Calculated properties

r²SCAN run on ZnO, palladium substituting for zinc (PdZn), net spin moment: 2 μB for charge 0, 1 μB for charge -1 (remark: one charge would lose its carrier to a band; from an extrapolated curve; such barriers missed their lab check, and real ones can be far lower) finished: ΔEb for e⁻ capture (Marcus), initial charge state 0 = 0.41 eV, classical hole trapping barrier from configuration-coordinate potential energy curves, defect charge -1 before capture = 0.14 eV, Marcus hole-capture barrier, q = -1 = 0.14 eV
r²SCAN run on low quartz (SiO2), oxygen vacancy defect (VO), spin magnetic moments of 1 and 0 μB in charge states +1 and 0, respectively, metastable in charge state +1 (remark: one charge is never the lowest (negative U); from an extrapolated curve; such barriers missed their lab check, and real ones can be far lower) finished: ΔEb for e⁻ capture (Marcus), initial charge state +1 = 2.15 eV, classical hole trapping barrier from configuration-coordinate potential energy curves, defect charge 0 before capture = 0.11 eV, Marcus hole-capture barrier, q = 0 = 0.15 eV
DD-r2SCAN run on diamond cubic Si in Fd-3m, interstitial Au, net spin 1 μB at charge 0 and 0 μB at charge -1, in a metastable form at charge 0 (remark: one charge is never the lowest (negative U); other motions may carry the capture; the carrier changes its orbital on the way; one vibration describes it poorly; from an extrapolated curve; such barriers missed their lab check, and real ones can be far lower) finished: Marcus hole-capture barrier, q = -1 = 0.01 eV
DD-r2SCAN run on beta-Si3N4, iridium interstitial (Ir_i), net spin moment: 0 μB for charge -1, 1 μB for charge -2 (remark: one charge is never the lowest (negative U); the carrier changes its orbital on the way; such barriers missed their lab check, and real ones can be far lower) finished: ΔEb for e⁻ capture (Marcus), initial charge state -1 = 0.01 eV, Marcus hole-capture barrier, q = -2 = 2.49 eV
HISS run on 4H-SiC, silicon divacancy (VSi–VSi), Si_h–Si_k site pair, M(q = -2) = 6 μ_B, M(q = -3) = 5 μ_B, metastable state for q = -2 and for q = -3 (remark: the same atoms are lower as another defect; the pair isn't bound at some charges; such barriers missed their lab check, and real ones can be far lower) finished: ΔEb for e⁻ capture (Marcus), initial charge state -2 = 0.05 eV
DD-r2SCAN run on monoclinic HfO2 in No. 14, vacancy–tin defect pair (VO–SnHf), O site type: 3 × Hf at mean 2.08 Å, spin polarization 0 μB at q = +2 and 1 μB at q = +1, metastable minimum used for q = +2 (remark: one charge is never the lowest (negative U); such barriers missed their lab check, and real ones can be far lower) finished: ΔEb for e⁻ capture (Marcus), initial charge state +2 = 0.34 eV
DD-r2SCAN run on cubic diamond (C), germanium-vacancy complex (VC–GeC), net spin moment: 1 μB for charge +1, 2 μB for charge 0 (remark: such barriers missed their lab check, and real ones can be far lower) finished: Marcus hole-capture barrier, q = 0 = 0.53 eV
HSE run on wurtzite GaN in P63mc, vacancy of Ga, net spin 0 μB at charge +1 and 1 μB at charge 0, in a metastable form at charge 0 (remark: the spin is unsure; may be a broken-symmetry spin state; such barriers missed their lab check, and real ones can be far lower) finished: Marcus hole-capture barrier, q = 0 = 0.03 eV
HISS run on InGaZnO4 in No. 10, oxygen–indium divacancy (VO–VIn), In and O sites in an ordered cation arrangement, the In site with 6 O neighbours (mean distance 2.19 Å), the O site with 3 In + 1 Zn (mean distance 2.12 Å), net moment of 1 μB in charge state +2 and 2 μB in charge state +1, taking the metastable configuration of charge state +2 (remark: may be a broken-symmetry spin state; one charge is never the lowest (negative U); other motions may carry the capture; from an extrapolated curve; such barriers missed their lab check, and real ones can be far lower) finished: ΔEb for e⁻ capture (Marcus), initial charge state +2 = 1.06 eV
r²SCAN run on monoclinic Ga2O3, arsenic substituting for oxygen (AsO), 3-fold Ga-coordinated O site, mean distance 1.91 Å, total magnetic moment 1 μB for q = 0 and 0 μB for q = -1 (remark: one charge is never the lowest (negative U); the host also self-traps holes; such barriers missed their lab check, and real ones can be far lower) finished: Marcus hole-capture barrier, q = -1 = 0.32 eV
r²SCAN run on zinc-blende Si0.5Ge0.5, boron interstitial (B_i), ordered alloy, total magnetic moment 1 μB for q = 0 and 0 μB for q = -1, metastable configuration for q = -1 (remark: one charge is never the lowest (negative U); a lower electronic state was found; other motions may carry the capture; such barriers missed their lab check, and real ones can be far lower) finished: Marcus hole-capture barrier, q = -1 = 0.25 eV
r²SCAN run on monoclinic ZrO2 in P21/c, Ru on Zr's site, net spin 1 μB at charge -1 and 0 μB at charge -2 (remark: the host also self-traps holes; such barriers missed their lab check, and real ones can be far lower) finished: Marcus hole-capture barrier, q = -2 = 1.86 eV
HSE run on α-Al2O3 in R-3c, Os on Al's site, net spin 2 μB at charge +1 and 1 μB at charge 0 (remark: such barriers missed their lab check, and real ones can be far lower) finished: Marcus hole-capture barrier, q = 0 = 1.45 eV